Computed values

Compound & Space group & System & Functional & Remark & Result \\
\hline
Ga$_{3}$AsSb$_{2}$ & I$\bar{4}$m2, tetragonal & uniaxial strain ∥ [001]: -1.2% & r2SCAN & - & energy relative to the unstrained cell 0.912 meV/atom; uniaxial stress, positive in tension -0.825 GPa \\
GeSb$_{2}$SeTe$_{3}$ & - & freestanding sheet, uniaxial strain ε$_{xx}$ = +1%, x ∥ shortest lattice vector & CHGNet 0.3.0 (machine-learned potential) & - & energy relative to the unstrained cell 0.081 meV/atom; uniaxial stress, positive in tension 0.135 N/m \\
ordered PbSe$_{0.5}$Te$_{0.5}$ & R$\bar{3}$m, rhombohedral & +2% biaxial strain in (0001), no Poisson relaxation & LDA & - & energy relative to the unstrained cell 8.487 meV/atom; mean in-plane stress, positive in tension 2.208 GPa \\
V$_{3}$Co$_{2}$NiSi$_{3}$ & P3m1, trigonal & uniaxial strain ∥ [1$\bar{1}$00]: +1.6% & MACE-MPA-0 (machine-learned potential) & - & energy relative to the unstrained cell 1.342 meV/atom; uniaxial stress, positive in tension 1.960 GPa \\
MoReS$_{2}$Se$_{2}$ & - & freestanding sheet, -0.8% in-plane biaxial strain & PET-OMat-S (machine-learned potential) & - & energy relative to the unstrained cell 1.330 meV/atom; mean in-plane stress, positive in tension -0.916 N/m \\
Mg$_{5}$ZnO$_{6}$ & C2/m, monoclinic & -0.75% (010) biaxial strain & SevenNet-l3i5 (machine-learned potential) & - & energy relative to the unstrained cell 1.064 meV/atom; mean in-plane stress, positive in tension -2.368 GPa \\
ordered MgSn$_{0.5}$Si$_{0.5}$N$_{2}$ & I$\bar{4}$, tetragonal & +3% (100) biaxial strain & MACE-MPA-0+D3(BJ) (machine-learned potential) & - & energy relative to the unstrained cell 11.69 meV/atom; mean in-plane stress, positive in tension 4.904 GPa \\
2H β-GaSe & - & -0.8% (0001) biaxial strain & PET-OMat-S+D3(BJ) (machine-learned potential) & - & energy relative to the unstrained cell 1.126 meV/atom; mean in-plane stress, positive in tension -0.934 GPa \\
Sc$_{4}$AlInN$_{6}$ & C2/m, monoclinic & uniaxial strain ∥ [010]: +1% & PET-OMAD-S (machine-learned potential) & - & energy relative to the unstrained cell 1.106 meV/atom; uniaxial stress, positive in tension 3.265 GPa \\
Al4GaP4Sb & Cm & -4.5% biaxial strain in the (001) plane & PET-OMAD-S (machine-learned potential) & - & energy relative to the unstrained cell 32.62 meV/atom; mean in-plane stress, positive in tension -5.569 GPa \\
GeSiN$_{2}$O & Cc, monoclinic & +0.5% (001) biaxial strain & MACE-MPA-0 (machine-learned potential) & - & energy relative to the unstrained cell 0.489 meV/atom; mean in-plane stress, positive in tension 1.170 GPa \\
Al5PAs3Sb & Imm2 & -1.2% biaxial strain in the (001) plane & PET-OMat-S (machine-learned potential) & - & energy relative to the unstrained cell 2.220 meV/atom; mean in-plane stress, positive in tension -1.243 GPa \\
ZnFeNiO4 & Imma & -1% biaxial strain in the (100) plane & CHGNet 0.3.0 (machine-learned potential) & - & energy relative to the unstrained cell 1.058 meV/atom; mean in-plane stress, positive in tension -1.620 GPa \\
PdAu2In3 & R3m & +1.5% biaxial strain in the (0001) plane & PBE & doubtful & energy relative to the unstrained cell 2.672 meV/atom \\
TiN & - & +1% axial strain along [110] at fixed cross-section & PET-OMAD-S (machine-learned potential) & - & energy relative to the unstrained cell 1.406 meV/atom; uniaxial stress, positive in tension 4.840 GPa \\
NaSr$_{2}$SiI & P4mm, tetragonal & +6.75% [100]/[001] shear strain & r2SCAN & - & energy relative to the unstrained cell 1.520 meV/atom; shear stress 0.165 GPa \\
NaGe$_{2}$N$_{3}$ & Cmc2$_{1}$, orthorhombic & uniaxial strain ∥ [010]: -0.75% & PBE & - & energy relative to the unstrained cell 0.419 meV/atom; uniaxial stress, positive in tension -1.461 GPa \\
ordered Hf$_{0.5}$Zr$_{0.5}$S$_{0.5}$Se$_{1.5}$ & P3m1, trigonal & +1.5% (0001) biaxial strain & PET-OMAD-S+D3(BJ) (machine-learned potential) & - & energy relative to the unstrained cell 4.108 meV/atom; mean in-plane stress, positive in tension 1.946 GPa \\
Al$_{3}$PAs$_{2}$ & Imm2, orthorhombic & uniaxial strain ∥ [010]: -1% & GFN1-xTB (tight binding) & - & energy relative to the unstrained cell 0.603 meV/atom; uniaxial stress, positive in tension -0.906 GPa \\
corundum-type Ga$_{2}$O$_{3}$ & - & -3% (0001) biaxial strain & PET-MAD-S 1.6 (machine-learned potential) & - & energy relative to the unstrained cell 27.65 meV/atom; mean in-plane stress, positive in tension -15.73 GPa \\
TiSi$_{3}$O$_{8}$ & R$\bar{3}$m, rhombohedral & -0.75% (11$\bar{2}$0) biaxial strain & rigid-ion Morse (force field) & - & energy relative to the unstrained cell -4.907 meV/atom; mean in-plane stress, positive in tension 1.445 GPa \\
MgZnW2O8 & P2 & +2.4% uniaxial strain along [001] & PBEsol & - & energy relative to the unstrained cell 3.904 meV/atom; uniaxial stress, positive in tension 4.985 GPa \\
ordered BaHf$_{0.5}$Zr$_{0.5}$O$_{3}$ & Fm$\bar{3}$m, cubic & -0.5% (001) biaxial strain & PET-OMat-S (machine-learned potential) & - & energy relative to the unstrained cell 0.791 meV/atom; mean in-plane stress, positive in tension -1.710 GPa \\
ordered WSe$_{0.5}$Te$_{1.5}$ & P3m1, trigonal & uniaxial strain ∥ [11$\bar{2}$0]: -2.4% & LDA & - & energy relative to the unstrained cell 6.969 meV/atom; uniaxial stress, positive in tension -4.211 GPa \\